Ca$_6$SnSiNF in F$\bar{4}$3m | HSE06 | mean atomic volume 22.8 Å³ per atom
ScGa$_2$N$_3$ in Cmc2$_1$ | PET-OMat-S (machine-learned potential) | mean atomic volume 12.6 Å³ per atom
rhombohedral Bi$_2$Te$_3$ in R$\bar{3}$m, two-dimensional (2D) nanosheet, 3 ML | rev-vdW-DF2 | CBM depth below vacuum 4.74 eV [experiment: Bi2Te3 (R-3m): electron affinity = 5.2 eV]
CrGe$_2$ in Pnma | LDA (remark: doubtful: it includes the strain energy of another functional's geometry) | formation energy per atom -0.01 eV atom⁻¹
SiN in Pnnm | HSE06 | mean atomic volume 12.4 Å³ per atom
FeRu$_2$Co$_5$Ni$_2$ in Cm | MACE-MPA-0 (machine-learned potential) | isotropic aggregate V$_S$ 3.204 km/s | Θ$_D$ (elastic) 469.7 K
W$_2$Ir$_9$Pt in P4/mmm, neutral iridium vacancy (V$_{\mathrm{Ir}}$) (site 3 of 4), 48-site supercell | r²SCAN | mean outward displacement of first-shell atoms from the defect site -0.038 Å | largest displacement of a host atom 0.060 Å
V$_{13}$Pd$_3$ in Amm2, neutral vanadium vacancy (Vac$_{\mathrm{V}}$) (site 4 of 7), 32-site supercell | HSE06 | density of states within about 0.4 eV of the Fermi energy 0.760 states/eV per atom